Within optB86b-vdW, neutral Ar_i in ScHfSb (space group P4/nmm) (24-atom supercell) is found to have a mean density of states in a window of roughly ±0.4 eV centred on EF of 0.727 states/eV per atom.

Within hybrid DFT (HSE06), Ag2HgSnS3Te (space group Cm) is found to have a me* of 0.11 m_0.

Within DFT (LDA), a sheet of MoVS4 (space group Cm) (1 layer) (remark: doubtful: it includes the strain energy of another functional's geometry) is found to have an E_f of -1.01 eV/atom.

Within hybrid DFT (HSE06), a B4PAs2Sb(11-20) slab (space group R3m) (6.8 Å slab) is found to have an EA of 4.51 eV.

Within HISS, a V4N3(100) slab (space group I4/mmm) (6.1 Å slab) (remark: doubtful: it includes the strain energy of another functional's geometry) is found to have a surface energy σ of 1.70 J m-2.

Pb_Sn in Mn3SnGe2 (space group P6/mmm) (1-in-6 replacement) was studied in vdW-DF2, where its mean density of states in a window of roughly ±0.4 eV centred on EF equals 0.655 states/eV per atom, its degree of spin polarisation around EF equals -8.38 %, its total magnetization of the cell equals 34.1 μ_B and its largest local spin magnetic moment μ_spin equals 2.026 μ_B.

A vanadium-on-Ti substitution (site 2 of 2) in beta-Bi2Ti4O11 (1-in-8 replacement) was studied in DFT-PBEsol, where its length of lattice vector a equals 14.62 Å, its b lattice parameter equals 3.776 Å, its lattice constant c equals 10.08 Å, its average distance from the dopant site to its 6 nearest neighbors equals 1.944 Å and its relative change in volume per atom equals -0.913 %.

Within DFT (LDA), Y2C electride (space group R-3m) is found to have an average Fermi velocity of 2.353 10⁵ m/s.

Within SOGGA, the (11-20) surface of La2Pt2SbP (space group P3m1) (4.4 Å film) is found to have an ionisation energy of 3.32 eV.

Within DFT (r2SCAN), Sr_Ba in Ba2ZnSn (space group Fm-3m) (1-in-16 replacement) is found to have a length of lattice vector a of 8.361 Å, an average distance from the dopant site to its 8 nearest neighbors of 3.522 Å and a relative change in volume per atom of -0.851 %.

The (11-20) surface of MnHgSe2 (space group R-3m) (8.4 Å film) was studied in DFT-PBEsol, where its theoretical band gap equals 0.00 eV.

Au substituting for Pb in PbTi3O7 (space group P21/m) (1 in 4) was studied in DFT (r2SCAN), where its length of lattice vector a equals 6.582 Å, its b lattice parameter equals 3.765 Å, its lattice constant c equals 10.82 Å, its average distance from the dopant site to its 5 nearest neighbors equals 2.275 Å and its relative change in volume per atom equals -0.544 %.

an Ag4Cu3(110) slab (space group C2/m) (10.9 Å slab) was studied in HSEsol, where its workfunction equals 4.26 eV.

Hf4Ti3N7 (space group R3m) was studied in vdW-DF2 (remark: doubtful: it includes the strain energy of another functional's geometry), where its E_f equals -1.62 eV/atom.

a Cu3Au-type VIr3(311) slab (4.6 Å slab) was studied in hybrid DFT (HSE06) (remark: doubtful: it includes the strain energy of another functional's geometry), where its surface energy σ equals 3.40 J m-2.

Within DFT (r2SCAN), Be_Si in CrB-type ScSi (1-in-14 replacement) is found to have a mean density of states in a window of roughly ±0.4 eV centred on EF of 0.511 states/eV per atom.

a Zr2Ta3C5(110) slab (space group I4/mmm) (9.1 Å slab) was studied in DFT (r2SCAN), where its workfunction equals 3.41 eV.

Within DFT (r2SCAN), MnNiCu2 (space group I4/mmm) is found to have a length of lattice vector a of 3.544 Å and a lattice constant c of 7.518 Å.

Within r2SCAN+D3(BJ)-ATM, neutral V_Ga (site 3 of 3) in ordered Ga0.5Al0.5P0.25As0.75 (space group Cm) (32-atom supercell) (remark: doubtful: the moment doesn't fit the electron count, so bands are partly filled on this k-mesh) is found to have a total magnetization of the cell of 1.556 μ_B and a largest local spin magnetic moment μ_spin of 0.334 μ_B.

A thin (101)-oriented layer of VCu2 (approximately 10 Å thick, {331} in cubic notation, with gold replacing the outermost copper) was studied in DFT (r2SCAN), where its mean density of states in a window of roughly ±0.2 eV centred on EF equals 0.775 states/eV per atom, its degree of spin polarisation around EF equals -0.66 % and its largest local spin magnetic moment μ_spin equals 1.419 μ_B.

Pd6CdGa (space group P-6m2) was studied in optB86b-vdW, where its average volume per atom equals 15.4 Å³ per atom.

Within DFT (r2SCAN), Ga_Zn in Y3Zn (space group P4/mmm) (1-in-8 replacement) is found to have a length of lattice vector a of 3.574 Å, a lattice constant c of 8.858 Å, an average distance from the dopant site to its 8 nearest neighbors of 3.079 Å and a relative change in volume per atom of 0.115 %.

A neutral Pd vacancy in Pd3In (space group P63/mmc) (24-atom cell, Pd-rich) was studied in rVV10 (remark: doubtful: it includes the strain energy of another functional's geometry), where its formation energy equals 0.70 eV.

TiMo2W3PtAl (space group P1) was studied in DFT (r2SCAN), where its mean bond length at the W site for 14-fold coordination equals 2.896 Å.